At the PET-OMat-S (machine-learned potential) level, O4 Si1 Sn1 (#3) ([010] axis strained uniaxially by +2%) shows an E<sub>strained</sub> − E<sub>unstrained</sub> of 0.596 meV atom⁻¹ and a uniaxial stress (tension positive) of 0.586 GPa.
According to rigid-ion Morse (force field), Ba3 O9 Sn1 Ti2 (#38) ([001] axis strained uniaxially by +0.8%) (remark: doubtful) has an E<sub>strained</sub> − E<sub>unstrained</sub> of 0.607 meV atom⁻¹ and a uniaxial stress (tension positive) of 1.864 GPa.
At the GGA-PBEsol level, Si7 Sn3 (#160) ((0001) plane strained biaxially by -3%) shows an E<sub>strained</sub> − E<sub>unstrained</sub> of 21.74 meV atom⁻¹ and an average in-plane stress (tensile positive) of -4.907 GPa.
According to GFN1-xTB (tight binding), Pb4 Se5 Sn1 (#139) ([001] axis strained uniaxially by -1.6%) has an E<sub>strained</sub> − E<sub>unstrained</sub> of 6.098 meV atom⁻¹ and a uniaxial stress (tension positive) of -4.989 GPa.